DFT results

Q: What does r2SCAN give for Ta₅Ni₂C₃ (space group No. 139)?
A: The D_calc is 14.10 g cm⁻³, the E_hull (compound itself excluded from the hull) is 115 meV atom⁻¹, the E_coh per atom is 7.69 eV/atom and the electronic density of states at the Fermi level N(EF) is 0.45 per eV per atom.

Task: estimate the r2SCAN+U result for LiMo₂O₄ (space group No. 91).
Answer: D_calc 5.23 g cm⁻³ and E_hull (compound itself excluded from the hull) 34 meV atom⁻¹

Q: What does r2SCAN give for Li₃MgBi₂ (space group No. 122)?
A: The ΔHf is -0.5 eV/atom.

Task: estimate the r2SCAN result for U₂O₃(AsO₄)(PO₄) (space group No. 119).
Answer: net magnetic moment μ 0.0 μ_B/atom